Computed values

DFT-PBEsol predicts that a (11-20)-oriented BaV2F6 surface [P-31m, No. 162] (11.0 Å thick film) (remark: not the ground state) has an ionisation energy of 2.85 eV.